When a substitutional Sc impurity (Sc_Nb) in Nb is calculated with GGA-PBEsol (remark: this method makes the host too soft in shear; a doubtful electronic state; this method missed its lab check), the dE_f/dε for biaxial strain in the (110) plane, tension positive is -19 meV/% and the ∂E_form/∂ε for [100] uniaxial loading with free lateral relaxation, tensile strain positive is -12 meV/%.